Calculated properties

r2SCAN+U predicts that the cubic UMnBa2O6 (210) surface in Fm-3m, #225 (terminated by O (out of Ba2O2), with MnUO3 (out of MnUO4) and Ba2O2 beneath, from the bulk band edges) has an ionization energy of 3.97 eV.
DFT-HSE06 predicts that the (0001) surface of CaRu2O6 in P-31m (ending in half a plane of Ca over 3 O, from the bulk band edges) has an ionization energy of 7.67 eV.
DFT-HSE06 predicts that the cubic perovskite HgCsF3 (210) surface (terminated by a half layer of CsF, with HgF2 beneath, from the bulk band edges) has an ionization energy of 6.41 eV.
r2SCAN+rVV10 gives the (001) surface of C3H6KO7P in P212121 (ending in H over half a plane of H, O (out of CO), H, C (out of CO), half a plane of H and CP, from the bulk band edges) an ionization energy of 6.06 eV.
DFT-HSE06 gives the monoclinic calcium metatantalate (010) surface in C2/m, #12 (CaTa2O6-terminated, with CaTa2O6 beneath, from the bulk band edges) an ionization energy of 7.84 eV.
DFT-r2SCAN predicts that the (010) surface of marcasite FeS2 in Pnnm (ending in S over Fe, from the bulk band edges) has an ionization energy of 5.10 eV.
DFT-HSE06 gives the monoclinic strontium pyroborate (211) surface in P21/c, #14 (terminated by 2 O, with 2 O and Sr2B2O2 beneath, from the bulk band edges) an ionization energy of 6.56 eV.
DFT-r2SCAN predicts that the (110) surface of rock-salt CaS in Fm-3m (ending in half a plane of CaS over CaS, from the bulk band edges) has an ionization energy of 5.10 eV.
DFT-r2SCAN predicts that the (111) surface of Mg5CrS6 in C2/m (ending in Mg2S2 over MgCrS2, from the bulk band edges) has an ionization energy of 3.65 eV.
DFT-HSE06 predicts that the tetragonal Ca4As2S (001) surface in I-42d, #122 (terminated by a half layer of S, with 2 Ca beneath, from the bulk band edges) has an ionization energy of 4.00 eV.
DFT-HSE06 predicts that the trigonal Mo3Se4S2 (0001) surface in P3m1, #156 (Se-terminated, with Mo, Se and S beneath, from the bulk band edges) has an ionization energy of 5.58 eV.
DFT-HSE06 gives the tetragonal CoRb2F4 (100) surface in I4/mmm, #139 (CoRb2F4-terminated, with CoRb2F4 beneath, from the bulk band edges) an ionization energy of 5.40 eV.
DFT-r2SCAN predicts that the cubic TlNaK2F6 (100) surface in Fm-3m, #225 (terminated by a half layer of K2F2, with NaTlF4 beneath, from the bulk band edges) has an ionization energy of 7.28 eV.
r2SCAN+U gives the (001) surface of MgMnGe2O6 in C2/c (ending in 2 O over O, from the bulk band edges) an ionization energy of 5.98 eV.
DFT-r2SCAN gives the monoclinic hafnium molybdate (11-1) surface in C2/c, #15 (terminated by 2 O, with O beneath, from the bulk band edges) an ionization energy of 8.64 eV.
DFT-HSE06 gives the tetragonal aluminium sulfide (112) surface (terminated by a half layer of AlS2, with AlS2 and S beneath, from the bulk band edges) an ionization energy of 6.88 eV.